Simulation summary

transition-state theory on optB88-vdW//r²SCAN+rVV10 predicts that the reaction HfCp(NMe2)3 → Hf(C5H5)(NMe2)2* + NMe2* (HfCp(NMe2)3 = (cyclopentadienyl)tris(dimethylamido)hafnium) at a full inhibitor layer of butylamine (bound by BuNH2 → C4H10N* + ½ H2; 6.1 per nm²), less one molecule per cell, on pristine Cu(111) (1.48 nm² cell, gas at 10 Pa) (remark: not checked against measurements; a surface atom is drawn up, over an unknown barrier; from a constrained structure, not a true saddle; its electronic state is in doubt; with estimated vibrations) has a log k (base 10, k in s⁻¹) for the surface reaction from the adsorbed state at 250 °C of -31.6.
r²SCAN+rVV10//rev-vdW-DF2 gives adsorbed C6H6 on Rh(111) with preadsorbed CO at 7.9 per nm² (1.01 nm² cell) (remark: the same calculation in rev-vdW-DF2 missed its lab check on clean surfaces; the slab's lower magnetic state isn't used) an adsorption energy E_ads (negative = bound) of -2.38 eV.
LAK on r²SCAN geometries predicts that an O atom (neighbours Ga at 1.89 Å (which has 4 O), Zn at 2.07 Å (5 O), In at 2.18 Å (5 O), In at 2.34 Å (6 O); H at 2.25 Å; 2.25 Å from the defect) at interstitial H (charge 0; as H on metal; nearest metals Zn at 1.8 Å, In at 2.4 Å, Zn at 2.5 Å, In at 2.9 Å and Ga at 3.2 Å) in low-density a-InGaZnO4 (ρ = 5.53 g/cm³) (remark: a learned potential made the glass; this form is never the stable one in HSE06) has a Ns↑ − Ns↓ in the atom's PAW sphere of 0.006 electrons and a p spin population ρp inside the atom's PAW sphere of 0.070 electrons.
GGA-PBEsol predicts that the band of the rock of BH2 bonded to two Ge (mixed with the twist of BH2 bonded to two Ge; one mode per cell) at the reacting site after the step B2H6(g) → BH3* + BH3(g) (at the two atoms of one dimer (bare Ge and bare Ge)) on otherwise H-covered Si(001)-2×1, with its top layer of Ge (2.4 nm² cell) (remark: not checked against measurements; the product may have lower forms) has a per-cell infrared absorption intensity for light polarized normal to the surface of 0.0 km/mol.
one-shot HSE06 on r²SCAN+rVV10 orbitals and geometries gives a free-standing (100) film of 6 cation layers cut from polar orthorhombic (Pca21) HfO2 (polar axis c, 1×2 cell, bare) (remark: not checked against measurements) a surface energy (mean of both faces) of 1.53 J m⁻², a total energy relative to the bulk m-phase (P21/c) of 474.6 meV per cation and a relative energy of the parent bulk polymorph, referenced to bulk monoclinic P21/c of 71.9 meV per cation.
BEEF-vdW on rev-vdW-DF2 geometries predicts that an ordered monolayer of the thiol C11H24S (R-SH → RS* + ½ H2, R = undecyl) on clean tungsten (110) surface (4.04 molecules per nm², 2 per cell) (remark: not checked against measurements) has a reaction energy per molecule relative to the uncoated surface and gas-phase molecules (negative = favorable) of -2.74 eV and a φ (uncoated substrate) of 5.07 eV.
r²SCAN gives an O atom (bonded to 1 In, 1 Ga and 2 Zn; 3.31 Å from the defect) at interstitial H (charge -1; as H on metal; nearest metals Zn at 1.6 Å, In at 1.9 Å, In at 3.0 Å, Zn at 3.3 Å and Zn at 3.3 Å) in amorphous InGaZnO_x (In/Ga/Zn molar ratio 2/2/1) (remark: not checked against measurements; a learned potential made the glass; usually not the lowest form at this charge; includes a lasting rearrangement of the glass; without the cell's charged background, about 0.2 eV higher per unit of positive charge; with the core hole its sign may differ) an initial-state O 1s core-level binding energy shift relative to the O average in the defect-free film of 0.06 eV and an initial-state contribution to the O 1s binding energy shift, referenced to the same atom with no defect present of -0.03 eV.
harmonic transition-state theory on rev-vdW-DF2 predicts that the reaction SiH2Cl2* → SiHCl2* + H* on Si-terminated C54-TiSi2(111) precovered with 10.3 Cl per nm² (1.36 nm² cell) (remark: this method missed its lab check on clean surfaces' barriers; the layer has a lower arrangement that the search missed; the surface itself rearranges; counts from the reactant's rearranged layer; the top may be too high, as its layer is in a higher form than the reactant's; may include a further rebuilding of the surface) has a log10 of the reactive sticking probability at 300 °C, assuming no blocking by the layer of -14.4.
r²SCAN-D4//rev-vdW-DF2 gives the sublimation In2(C2H6NO)2(Me)4(s) → In2(C2H6NO)2(Me)4(g) (C2H6NO has SMILES CN(C)[O-]) (molecular crystal, space group P21/c, 2 formula units per primitive cell, hypothetical packing copied from the Ga analogue) (remark: the same calculation in rev-vdW-DF2 missed its lab check on differences between like compounds; the real compound may be bridged, and far less volatile) a magnitude of the static lattice energy (vibrations neglected) of 101.6 kJ/mol, a ΔH_sub(298 K) of 96.8 kJ/mol and a D4 term of the sublimation energy excluding zero-point and thermal effects of 59.9 kJ/mol.
rev-vdW-DF2 with HSE06 band edges gives a substitutional Ba impurity at the C site in 4H-silicon carbide (on the 2b site with 4 Si neighbours at a mean 1.88 Å, with the pure elements as reservoirs) (remark: not converged with the cell's size; not checked against measurements) an E_form (EF at midgap) of 12.09 eV and a preferred defect charge q with the electron chemical potential at mid-gap of 2 e.
transition-state theory on rev-vdW-DF2//r²SCAN+rVV10 predicts that the reaction N-H* + SiH2I2 → N-SiH2I* + HI on non-crystalline Si3N4 with 4.3 surface NH2 and 4.3 surface NH per square nanometer (1.16 nm² cell, gas at 10 Pa) (remark: this method missed its lab check on sticking probabilities; its edge-sharing tetrahedra may be unusually reactive; one patch of a glass that a learned potential made; the adsorbed by-product has given its proton to another atom; the slab has a lower form) has a log10 of the reverse rate constant in s⁻¹ at 250 °C of 3.5.
GGA-PBEsol gives A15 Mo3Al (Pm-3n) (r2SCAN structure) a Sharvin conductance per unit area through the (001) plane of 0.554 ×10¹⁵ S/m², a Sharvin conductance per unit area through the (110) plane of 0.488 ×10¹⁵ S/m² and a Sharvin conductance per unit area through the (111) plane of 0.497 ×10¹⁵ S/m².
rev-vdW-DF2 predicts that CF3COOH adsorbed on bare CoSi2(111), ending in a Si-Co-Si trilayer (coverage 0.91 per nm², intact) (remark: not checked against measurements; distant slab atoms move, so it may depend on the cell's size; at best metastable, as a reacted form is lower in r2SCAN+rVV10) has an adsorption energy (negative if bound) of -0.84 eV.
r²SCAN gives N at the Mo(110)/TaN(0001) coincidence interface with Ta-terminated WC-type TaN (one solute atom per 1.05 nm², matched at 15:14 surface cells, rotated by 0.4°, TaN strained by 1.4% and -0.7%) (remark: not checked against measurements; an idealized interface, with no sites tried inside the TaN) a min E_seg vs. interstitial solute in bulk Mo (E_seg < 0: segregation favored) of -2.42 eV.
GGA-PBEsol gives perovskite LaAlO3 ((110) film at -2% biaxial strain, space group Imma, pseudocubic axes a ≤ b) (remark: the same calculation in PBEsol on the r2SCAN+rVV10 structure missed its lab check) an optical dielectric constant along the a axis of 4.81, an ion-clamped dielectric constant along b of 4.81 and an ε∞ along c of 4.72.
ωB97M-V//ωB97X-D3(BJ) (ωB97X-V for some structures) predicts that the reactant complex of the gas-phase silylation Ni(tmeda)Cl2 + Si2H6 → Ni(tmeda)(SiH3)Cl + SiH3Cl (triplet; tmeda: tetramethylethylenediamine) (remark: not checked against measurements) has a relative enthalpy at 298 K (vs. separated reactants) of -25.4 kJ/mol.